formula, case, functional, remark, In 3d BE shift vs. mean In BE of the defect-free film [eV]
a-InGaZnO4 (cooling rate 270 K/ps), "In atom (with a share of the trapped electrons; neighbours O at 2.15, 2.22 and 2.33 Å; nearest metal Zn at 3.01 Å; 2.03 Å from the defect) at an O vacancy with one H 4.0 Å away (charge -1; as H on metal; the missing O was bonded to 2 In and 1 Ga; the metals nearest to the vacant site are Zn at 1.7 Å, In at 2.0 Å, In at 2.5 Å, Zn at 3.0 Å and Ga at 3.5 Å)", HSE06 ΔSCF on r²SCAN geometries, "not checked against measurements; a learned potential made the glass; it may ionize in a larger cell; metals trap two of the electrons, and in HSE06 such forms are almost never as stable as charge +1; without the cell's charged background, about 0.2 eV higher per unit of positive charge", -1.20